Simulation summary

DFT-r2SCAN run on CeNi6Zn6 (Immm), (010) surface, no spin finished: surface energy σ = 1.5 J/m^2
DFT-r2SCAN run on trigonal LiMgAlH6 (11-21) (P321) (remark: may be polar) finished: surface energy σ = 0.7 J/m^2
DFT-r2SCAN run on cubic Mn6ZnGaN2 (100) (Fm-3m) finished: surface energy σ = 1.3 J/m^2
DFT-r2SCAN run on wurtzite-derived Mg2SbN3 (100) finished: surface energy σ = 1.4 J/m^2
DFT-r2SCAN run on monoclinic BaSn3S4 (11-1) (Pm) finished: surface energy σ = 0.3 J/m^2
DFT-r2SCAN run on Te2O5 (P21), (100) surface finished: surface energy σ = 0.7 J/m^2
r2SCAN+rVV10 run on orthorhombic Rb6Au2Se (015) (Immm) finished: surface energy σ = 0.2 J/m^2
DFT-r2SCAN run on hexagonal Mn5Ge3 (10-10) (P6_3/mcm) finished: surface energy σ = 1.4 J/m^2